We ran r2SCAN+rVV10 on the etch step (*O)3Si(OCH3) + HF(g) → (*O)2SiF(OCH3) + *OH (HF breaking the Si-O back bond) on α-cristobalite SiO2(101) with 4.9 single silanols per nm² (1.63 nm² cell) (remark: this method missed its lab check on barriers) and found that its activation energy Ea with respect to the adsorbed reactant state is 1.61 eV, its ΔETS vs. isolated reactants is 0.84 eV and its reverse barrier is 0.64 eV.
When the etch step H2O2(g) → H2O (near the surface, with no covalent bond to it) + O (on its neighbour Si and a further Si), with the surface's Si-Si parted (the first reaction of H2O2 near the Si-Si back bond of (*Ge)(*Si)(*SiH)SiH; Ge in place of one of the site's Si neighbours) on H-terminated Si(100)-(2×1), one H per dimer atom (cell area 1.18 nm²) is calculated with HSE06-D3(BJ)//r2SCAN+rVV10 (remark: r2SCAN+rVV10 missed its lab check on barriers; another bond may react more easily), the energy barrier from the adsorbed state is 1.18 eV, the ΔETS (relative to the separated reactants) is 0.93 eV, the reverse barrier is 5.71 eV and the highest overall barrier between any state and a later state on the energy profile is 1.18 eV.